Compound  Space group  Case  Method  Remark  Result
TaN  P-6m2  Bi migration by the vacancy mechanism, on N's site, paired with a vacancy of N, rich limits set by the pure elements or spontaneous vacancies, ignoring other compounds  optB86b-vdW on r²SCAN geometries  the same calculation in r2SCAN missed its lab check; a structure wasn't relaxed in its final electronic state; diffusion in real samples may be far faster  activation energy for diffusion including vacancy formation in the tantalum-rich limit 6.12 eV; activation energy for diffusion including vacancy formation in the nitrogen-rich limit 8.79 eV
titanium monocarbide  Fm-3m  vacancy-assisted Fe migration, on C's site, paired with a vacancy of C, rich limits set by the pure elements or spontaneous vacancies, ignoring other compounds  optB86b-vdW on r²SCAN geometries  the same calculation in r2SCAN missed its lab check; a lower path may be missing; diffusion in real samples may be far faster  activation energy for diffusion including vacancy formation in the titanium-rich limit 1.89 eV; activation energy for diffusion including vacancy formation in the carbon-rich limit 2.75 eV